Calculated properties

Calculations on the gas-phase dissociative ionization e⁻ + Si(allyl)F3 → Si(allyl)F2⁺ + F + 2 e⁻ with ωB97M-V//ωB97X-D3(BJ) (remark: not checked against measurements) yield a 0 K thermochemical limit for the reaction of 14.09 eV.
With r2SCAN-D4//ωB97X-D3(BJ), we obtain for the gas-phase dissociative electron attachment e⁻ + TiCp(OMe)2 → Ti(OMe)2 + Cp⁻ (remark: not checked against measurements) a 0 K thermochemical limit for the reaction of 2.31 eV.
With PBEsol, we obtain for the band of the Si-Si stretch of SiH3 bonded to Si (mixed with the motion of the slab's own bonds; one mode per cell) at the reacting site after the step Si2H6(g) → SiH3* + SiH3* (at the two atoms of one dimer (bare Si and bare Ge)) on otherwise H-covered Si(001)-2×1 (2.4 nm² cell) (remark: not checked against measurements; the product may have lower forms) an IIR per cell (E ⊥ surface) of 0.1 km/mol.
With rev-vdW-DF2, we obtain for dissociation of adsorbed CH3CCH into adsorbed CH3CC and an adsorbed H atom on Si-terminated PtSi(011) (axes b < a < c) (remark: this method missed its lab check) an intrinsic activation energy of the surface step, from the adsorbed reactant of 2.00 eV and an energy of the activated complex relative to the reactant in the gas phase of -0.23 eV.
Calculations on a Cl atom (in Cl3Zr; bonded to Zr; accepting an H bond from O; Cl-Zr 2.42 Å; one of 2 alike) of the adsorbed product of the step O-H* + ZrCl4 → O-ZrCl3* + HCl on hydroxylated (0001) surface of α-Al2O3 with a bridging OH density of 15.3 nm⁻² (adsorbed at an areal density of 0.73/nm²) with r2SCAN ΔSCF on r2SCAN+rVV10 geometries (remark: not checked against measurements; the product may have lower forms) yield a ΔBE(Cl 2p3/2) vs. Cl bonded to Zr in ZrCl4(g) of -3.20 eV, a Cl 2p3/2 initial-state shift vs. Zr-bound Cl in ZrCl4(g) of -2.39 eV and a Cl 2p3/2 BE shift due to final-state effects, referenced to Cl bound to Zr in ZrCl4 vapor of -0.81 eV.
Calculations on V_Si in beta-Si3N4 (net spin moment: 1 μB for charge -3, 0 μB for charge -4) with DD-r2SCAN (remark: an unsure charge correction; such values missed their lab check) yield a photoluminescence linewidth at 0 K for recombination of a conduction-band electron with the defect in charge state -3 of 0.65 eV and a FWHM at 0 K of the luminescence from hole capture by a centre of charge -4 of 0.59 eV.
Calculations on the gas-phase reaction CuCl + SiCl3 → Cu + SiCl4 with transition-state theory with Eckart tunneling on PW6B95-D3(BJ)//ωB97X-D3(BJ) (remark: not checked against measurements; in ωB97M-V at 300 °C it's limited by collisions, so only an upper bound; overstated, as the saddle lies below the reactants) yield a common logarithm of the high-pressure limiting rate coefficient in cm³ molecule⁻¹ s⁻¹ at 100 °C of -9.5, a common logarithm of the high-pressure limiting rate coefficient in cm³ molecule⁻¹ s⁻¹ at 200 °C of -9.5, a common logarithm of the high-pressure limiting rate coefficient in cm³ molecule⁻¹ s⁻¹ at 300 °C of -9.5 and a common logarithm of the high-pressure limiting rate coefficient in cm³ molecule⁻¹ s⁻¹ at 400 °C of -9.5.
Calculations on H2 on CsCl-structured RuSi(110), mixed Ru/Si termination with rev-vdW-DF2 (remark: this method missed its lab check) yield a chemisorption or physisorption energy (negative if bound) of -0.35 eV.